Formula	Space group	Method	Result
In2La2Ca2N	I4/mmm, no. 139	HSE	net magnetic moment μ 0.00 μB per atom
Mo3MgK4O12	P-1, no. 2	r²SCAN	formation energy per atom -2.35 eV per atom
Bi2MgCa2	Cmc21, no. 36	r²SCAN	formation energy per atom -0.90 eV per atom
CdCu2GeTe2Se2	Fmm2, no. 42	r²SCAN+rVV10	MFP below which phonons contribute 50% of κ_lat at 300 K (r²SCAN, BTE) 101.7 nm; four-phonon scattering fraction for heat-carrying modes at 300 K from the Boltzmann transport equation with r2SCAN 17.1 %
ZnTeO3	Pbca, no. 61	HSE	computed band gap 4.91 eV
ordered ZnSe0.5S0.5	P-4m2, no. 115	strained cells' levels (r²SCAN, without spin-orbit coupling)	hole deformation potential 2.1 eV
ZrCu2Se2S	C2/m, no. 12	AMSET without the carriers' screening of phonons (r²SCAN's bands fitted to HSE06's, with spin-orbit coupling)	μn at 600 K from AMSET 17 cm² V⁻¹ s⁻¹; n-type PF_max at 600 K calculated with AMSET 9.5 μW/(cm K²); Seebeck coefficient calculated with AMSET at 600 K and an electron concentration of 10¹⁹ cm⁻³ -394 uV/K; maximum figure of merit zT under electron doping at 600 K using an assumed lattice thermal conductivity 0.44; μe (AMSET, 600 K, second-best axis) 12 cm² V⁻¹ s⁻¹; Fröhlich scattering rate for electrons in the pristine material at 600 K 118.2 per ps
Bi2Sr3O	Cmcm, no. 63	r²SCAN+rVV10	minimum plasma energy over polarizations 0.11 eV; ratio of the two largest principal plasma energies (smaller/larger) 0.74; solar absorptivity of a planar surface 50 %; visible light transmission (VLT) at 10 nm film thickness 77 %; −Re(ε)/Im(ε) at a wavelength of 633 nm 0.00; spectral reflectance at 633 nm 40 %
CaAs2O6	P-31m, no. 162	r²SCAN	density ρ 4.58 g/cm3; energy relative to competing phases -79 meV/atom; cohesive energy 4.67 eV per atom
In3Ce2Ge3	Pmmm, no. 47	r²SCAN	net magnetic moment μ 0.00 μB per atom
Ag5ScF8	C2	r²SCAN	volume per atom 14.6 A^3/atom
ScBaO3	Pm-3m, no. 221	r²SCAN	volume per atom 14.6 A^3/atom
AlGd3O6	Cmc21, no. 36	r²SCAN+rVV10, with HSE06's ε∞	highest zone-centre vibrational frequency including the LO shift 797 1/cm
ZnLa3Si3(001)	Cmcm, no. 63	r²SCAN	vacuum work function 3.01 eV
ordered Mg1.5Zn0.5Ag3	P4mm, no. 99	r²SCAN	volume per atom 17.3 A^3/atom
Al2Au3Cu4(210)	P-1, no. 2	r²SCAN	surface energy per unit area 1.14 J m⁻²